Simulation summary

Within r2SCAN meta-GGA, a Zn atom (bonded to 5 O; 3.62 Å from the defect) at an O vacancy holding two H (charge 0; as two H on metals; the missing O was bonded to 2 In and 2 Zn; nearest metals Zn at 1.9 Å, In at 2.1 Å, In at 2.2 Å, Zn at 3.0 Å and Zn at 3.3 Å) in amorphous ternary oxide containing indium and zinc in a mole ratio of 1 to 2 (remark: not checked against measurements; a learned potential made the glass; with the core hole its sign may differ) is found to have an initial-state Zn 1s binding-energy shift (relative to its element's mean in the defect-free film) of 0.01 eV and an initial-state Zn 1s binding-energy shift (relative to the same atom without the defect) of 0.12 eV.

Within harmonic transition-state theory on r²SCAN+rVV10//rev-vdW-DF2, the bimolecular surface reaction of Al(CH₃)₃ and MoI₄ adsorbates to Al(CH₃)₃I and MoI₃ adsorbates on the (110) face of molybdenum (remark: the same calculation in rev-vdW-DF2 missed its lab check on barriers; an adsorbate has partly split; a pose with a barely broken bond is lower; a bond is so stretched that an adsorbate may be little more than its pieces; close to its periodic image, so may depend on the cell's size; a lower minimum than the products' lies just after the saddle; only an estimate, as no saddle converged; a reactant or product has no intact minimum) is found to have a log10 of the backward rate constant in s⁻¹ (300 °C, per site at unit coverages) of 13.1.

Within r²SCAN+rVV10, InCl₃ adsorption on OH- and H-covered Si(100)-2×1, one OH and one H per dimer, all OH on the same side of the row (molecularly adsorbed at 0.85 per nm²) (remark: not checked against measurements; counts from the monomer, though the vapour can be largely dimers) is found to have an adsorption energy (negative if bound) of -1.49 eV.

atomic S adsorbed on hydroxylated monoclinic HfO2(-111), with 2.3 terminal OH and 2.3 bridging OH per nm² (surface coverage 0.76 /nm²) was studied in r²SCAN+rVV10 (remark: not checked against measurements; a bond of the surface opens), where its adsorption energy (negative if bound) equals -2.26 eV.